Calculated properties

CsTbS2 (space group R-3m) by PBE (remark: 4f moments left out) -> magnetic moment 0.00 μ_B/atom
Ca4FeO5 (space group C2/m), element: Fe by PET-OMat, harmonic (on a structure that the potential relaxed and DFT didn't) -> minimum optical mode frequency at Γ from a machine-learning force field (MLFF, imaginary modes negative) -151 cm^-1, MLIP highest zone-center phonon frequency without the non-analytical correction 463 cm^-1, lowest vibrational wavenumber among modes that double the unit cell (machine-learned force field, negative when imaginary) -175 cm^-1, wavenumber of the largest imaginary mode from a machine-learned force field (written as negative, 0 if absent) -175 cm^-1, MLIP maximum phonon frequency 538 cm^-1
Tl4Pb3Se5 (space group R-3m) by HSE06 -> calculated band gap 0.18 eV
KTlSe2 (space group R-3m) by HSE06 -> calculated band gap 0.87 eV
NaSnN (space group P63mc) by r²SCANh -> heat of formation -0.16 eV per atom
Li2MnSiO4 (space group P21) by r²SCAN+U -> magnetic moment 0.00 μ_B/atom
Zn2Mn3O5 (space group Cm) by r²SCAN+U -> heat of formation -1.85 eV per atom
Pb2ZnF6 (space group P-3m1) by PBE0 -> volume per atom 13.5 Å3/atom